compound  case  theory  remark  result
unsupported (101) nanosheet comprising 4 cationic layers of orthorhombic Pca21-ZrO2  polar c axis, 37 Å² surface cell with 3 H2O adsorbed per face and 1 H⁺ moved from the P+ face to the P− face  r²SCAN+rVV10  not checked against measurements  average bond length of OH coordinated to 2 cations on the positively polarized surface 2.29 angstrom; Bader charge averaged over OH species bonded to 2 cations at the surface with positive bound charge -0.71 e; average bond length of OH coordinated to 3 cations on the positively polarized surface 2.30 angstrom; Bader charge averaged over OH species bonded to 3 cations at the surface with positive bound charge -0.70 e; mean bond distance to the cation for 1-coordinate H2O on the positively polarised face 2.29 angstrom; average Bader charge of H2O coordinated to 1 cation on the positively polarized surface -0.01 e
unsupported (111) nanosheet comprising 2 cationic layers of m-Hf0.5Zr0.5O2 (P21/c)  alternating planes of hafnium and zirconium, uptake of 4 H2O per 49 Å² cell on each face  r²SCAN+rVV10  not checked against measurements; sensitive to the arrangement of H  mean length of the bonds from μ_2-OH to cations on the lower-vacuum-level face 2.15 angstrom; mean q_Bader of OH bound to 2 cations (face with lower E_vac) -0.69 e; average cation–H2O bond length for H2O coordinated to 1 cation on the lower-vacuum-level face 2.36 angstrom; mean net charge per H2O from Bader analysis (bound to 1 cation, lower-vacuum-level face) 0.01 e
free-standing (110) slab of tetragonal (P42/nmc) HfO2 with 8 cation layers  indexing cell 3.6 Å × 3.6 Å × 5.2 Å, H2O uptake of 2 per 26 Å² per side  r²SCAN+rVV10  not checked against measurements; it may have no barrier to the lower form; only metastable  mean bond distance from surface OH to its 2 neighbouring cations 2.20 angstrom; mean QTAIM charge of surface OH with 2 nearest-neighbour cations -0.68 e
freestanding anatase-phase (I41/amd) TiO2 nanosheet with (112) faces and 6 cation layers  4 H2O(ads) per side per cell, cell area 29 Å²  r²SCAN+rVV10  not checked against measurements  mean bond distance from surface OH to its 2 neighbouring cations 2.04 angstrom; mean QTAIM charge of surface OH with 2 nearest-neighbour cations -0.63 e; mean Bader charge on H2O at the surface with no bonds to cations 0.00 e; average bond length of surface H2O bonded to 1 metal atom 2.11 angstrom; average Bader charge of surface H2O bonded to 1 cation 0.03 e